## Si(100)-(2×1):H with one H on each dimer atom, etch step (*Si)2(*SiH)SiH + Cl2(g) → (*Si)2SiHCl + *SiHCl (Cl2 breaking the Si-Si dimer bond), 1.18 nm² cell
rev-vdW-DF2//r²SCAN+rVV10 results
remark: r2SCAN+rVV10 missed its lab check on barriers; a lower path may exist
E(TS) − E(adsorbed state): 0.18 eV
TS energy relative to separated reactants: -0.02 eV
E_b,rev: 3.22 eV
overall barrier (largest rise from any state to a later one): 0.18 eV

## clean Cu(111), reaction AlH3(NMe3) → AlH3* + NMe3* (AlH3(NMe3) = trihydrido(trimethylamine)aluminium), 0.88 nm² cell
rev-vdW-DF2//r²SCAN+rVV10 results
remark: r2SCAN+rVV10 missed its lab check on barriers; the saddle may be that of another motion
surface reaction barrier starting from the adsorbed state: 0.71 eV
TS energy relative to separated reactants: -0.77 eV

## NH₂/NH-terminated amorphous Si₃N₄ (4.3 NH₂/nm², 4.3 NH/nm²), reaction PH2(tBu) → C4H10P* + H* (by P-H scission, with the H going to the surface's N, opening one of the surface's Si-N bonds; PH2(tBu) = (tert-butyl)phosphine), 1.16 nm² cell
optB88-vdW//r²SCAN+rVV10 results
remark: r2SCAN+rVV10 missed its lab check on barriers; its edge-sharing tetrahedra may be unusually reactive; one patch of a glass that a learned potential made; the slab has a lower form
surface reaction barrier starting from the adsorbed state: 1.74 eV
TS energy relative to separated reactants: 1.10 eV

## α-cristobalite SiO2(101) with 4.9 single silanols per nm², reaction O-HfCl3* + H2S → O-HfCl2(SH)* + HCl (co-reactant's ligand exchange; following O-H* + HfCl4 → O-HfCl3* + HCl; the grafted Hf is bonded to one O and one OH of the surface), 1.63 nm² cell
r²SCAN+rVV10 results
remark: this method missed its lab check on barriers; a higher saddle may lie on the way; a lower path may exist; the saddle covers only part of the step; the saddle may be that of another motion
barrier height referenced to the adsorbed state: 0.98 eV
transition state energy with respect to the isolated reactants: 0.43 eV
reverse barrier from the adsorbed products: 0.04 eV
overall energy barrier including desorption (largest rise from any state to a later one): 1.22 eV

## bare (100) face of TiN, reaction Ru(chd)(CO)3 → C9H7O3Ru* + H* (by C-H scission, on the surface's metal atoms; Ru(chd)(CO)3 = tricarbonyl(1,3-cyclohexadiene)ruthenium) at a full inhibitor layer of butanethiol (bound by BuSH → C4H9S* + ½ H2; 5.6 per nm²), 1.78 nm² cell
rev-vdW-DF2//r²SCAN+rVV10 results
remark: not checked against measurements; from a constrained structure, not a true saddle; its electronic state is in doubt; the inhibitors move aside, over an unknown barrier; the reference layer relaxed to a lower form
surface reaction barrier starting from the adsorbed state: 5.68 eV

## Si₀.₅Ge₀.₅(001)-(2×1) at the Si in-plane lattice parameter (ε = −2.0%), otherwise clean, reaction SiCl3* → SiCl2* + Cl* (decomposition of an adsorbed fragment; the group's Cl moves to a surface Si atom that is two bonds from its site, and its Si atom bonds to a surface Ge atom that is two bonds from its site) at the two atoms of one dimer (Si-SiCl3 and Si-Cl), 2.36 nm² cell
rev-vdW-DF2//r²SCAN+rVV10 results
remark: r2SCAN+rVV10 missed its lab check on barriers; a state with two lone dangling bonds may have a lower, spin-polarized form; one random arrangement of the alloy; the reference surface relaxed to a lower form
activation energy barrier (E_a): 0.65 eV
energy barrier of the reverse step: 0.42 eV

## clean Ru(0001), reaction MoOF4 → MoOF3* + F*, 1.01 nm² cell
optB88-vdW//r²SCAN+rVV10 results
remark: r2SCAN+rVV10 missed its lab check on barriers; a higher saddle may lie on the way; the adsorbed molecule has a nearly broken bond
surface reaction barrier starting from the adsorbed state: 0.16 eV

## stepped (0001̄) surface of 4H-SiC (bilayer step height), all other surface sites capped by H, reaction CH3* + H* → CH2* + H2(g) (elimination from an adsorbed fragment; the group's H leaves with the other site's H, and its C atom bonds to that site) at two neighbouring atoms of a step's edge (Si-CH3 and Si-H), 2.62 nm² cell
r²SCAN+rVV10 results
remark: not checked against measurements
activation energy barrier (E_a): 3.96 eV
reverse barrier from the adsorbed products: 1.25 eV

## clean (101̄0) face of InN, reaction SiH4(g) → SiH3* + H* (dissociative adsorption; SiH3 goes to the N atom and H to the In atom) at two bonded surface atoms (bare In and bare N), 1.61 nm² cell
rev-vdW-DF2//r²SCAN+rVV10 results
remark: r2SCAN+rVV10 missed its lab check on barriers
barrier height referenced to the adsorbed state: 0.23 eV
transition state energy with respect to the isolated reactants: -0.14 eV
energy barrier of the reverse step: 2.18 eV
overall energy barrier (largest rise from any state to a later one): 0.23 eV

## H-terminated Ge(100)-(2×1) (one H per dimer atom), etch step (*Ge)2(*GeH)GeH + HF(g) → (*Ge)(*GeH)GeHF + *GeH (HF breaking the Ge-Ge back bond), 1.28 nm² cell
HSE06-D3(BJ)//r²SCAN+rVV10 results
remark: r2SCAN+rVV10 missed its lab check on barriers
E_act (adsorbed reactants → TS): 1.85 eV
barrier height relative to the separated reactants: 1.65 eV
E_a (reverse): 1.12 eV

## clean Ir(111), etch step CF4(g) → CF3 (on 1 Ir) + F (on 1 Ir) (CF4 breaking its C-F bond), 1.02 nm² cell
RPBE//r²SCAN+rVV10 results
remark: not checked against measurements
E(TS) − E(adsorbed state): 2.21 eV
TS energy relative to separated reactants: 2.39 eV
E_b,rev: 1.67 eV
overall barrier (largest rise from any state to a later one): 2.39 eV

## Al₀.₂₅Ga₀.₇₅N(0001) surface with spectator H adatoms away from the reaction site, reaction NH3(g) + CH3* → NH2* + CH4(g) (exchange with a surface group; the molecule's H atom bonds to the surface group's C atom, and the rest of the molecule stays on the surface) at a surface Ga atom, H on three top atoms in four, a neighbouring Ga bears H, 1.04 nm² cell
rev-vdW-DF2//r²SCAN+rVV10 results
remark: not checked against measurements; one random arrangement of the alloy
barrier height referenced to the adsorbed state: 1.51 eV
transition state energy with respect to the isolated reactants: -0.33 eV
reverse barrier from the adsorbed products: 0.21 eV

## bare (010) surface of α-MoO₃, ligand transfer O* + BBr3 → O-BBr2* + Br*, which hands Br to a top Mo atom (originally bonded to 6 O), 1.29 nm² cell
r²SCAN+rVV10 results
remark: not checked against measurements; a higher saddle may lie on the way; its electronic state is in doubt; the slab may be too thin
E(TS) − E(adsorbed state): 0.46 eV
overall barrier (largest rise from any state to a later one): 0.46 eV

## H-covered Si₀.₇₅Ge₀.₂₅(001) 2×1 surface, epitaxially strained by −1.0% to match Si, reaction H* + H* → H2(g) (recombinative desorption) at the two atoms of one dimer (Si-H and Si-H), 2.36 nm² cell
ωB97M-V//r²SCAN+rVV10 results
remark: r2SCAN+rVV10 missed its lab check on barriers; one random arrangement of the alloy
activation energy barrier (E_a): 2.92 eV
reverse barrier from the adsorbed products: 0.65 eV

## a-SiBCN containing 8 at.% H (Si₂₈B₂₄N₅₄C₈H₁₀ cell), reaction B-C + NH3 → B-NH2 + H-C of one molecule with one B-C bond, mean over 3 typical bonds
r²SCAN on r²SCAN+rVV10 geometries results
remark: barely checked against measurements; the glass is a bond-switching model; this glass's gap and easiest reactions may be those of defects; probably about 0.2 eV too low, to judge by coupled cluster on molecules; at some sites it includes the molecule's move from another atom, where it may react more easily
activation energy relative to the molecule's lowest-energy state next to the bond: 2.63 eV

## Cu2O(100) with 5.6 bridging OH per nm² (a model of copper's native oxide), reaction O-H* + HfI4 → O-HfI3* + HI, 1.43 nm² cell
optB88-vdW//r²SCAN+rVV10 results
remark: r2SCAN+rVV10 missed its lab check on barriers; includes a rearrangement of the surface
surface reaction barrier starting from the adsorbed state: 1.09 eV

## β2(2×4) reconstruction of otherwise bare GaAs(001), reaction H2(g) + CH3* → H* + CH4(g) (exchange with a surface group; the molecule's H atom bonds to the surface group's C atom, and the rest of the molecule stays on the surface) at a surface Ga atom at the trench's edge, a neighbouring As bears H, 2.55 nm² cell
RPBE//r²SCAN+rVV10 results
remark: not checked against measurements
barrier height referenced to the adsorbed state: 2.30 eV
transition state energy with respect to the isolated reactants: 2.36 eV
reverse barrier from the adsorbed products: 2.66 eV
overall energy barrier including desorption (largest rise from any state to a later one): 2.36 eV

## OH-terminated amorphous InGaZnO₄ (6.9 OH/nm²), reaction O-ZrCl3* + H2O → O-ZrCl2(OH)* + HCl (co-reactant's ligand exchange; following O-H* + ZrCl4 → O-ZrCl3* + HCl; the grafted Zr is bonded to one O and one OH of the surface), 1.16 nm² cell
HSE06-D3(BJ)//r²SCAN+rVV10 results
remark: r2SCAN+rVV10 missed its lab check on barriers; a higher saddle may lie on the way; one patch of a glass that a learned potential made; other bonds change too; the reference surface relaxed to a lower form
barrier height referenced to the adsorbed state: 1.22 eV
transition state energy with respect to the isolated reactants: 0.29 eV
reverse barrier from the adsorbed products: 0.15 eV
overall energy barrier including desorption (largest rise from any state to a later one): 1.47 eV

## clean W(110), reaction Si(nPr)(OMe)3 → C6H15O3Si* + H* (by C-H scission; Si(nPr)(OMe)3 = trimethoxy(propyl)silane), 1.13 nm² cell
RPBE//r²SCAN+rVV10 results
remark: r2SCAN+rVV10 missed its lab check on barriers; the adsorbed molecule has a nearly broken bond
surface reaction barrier starting from the adsorbed state: 0.52 eV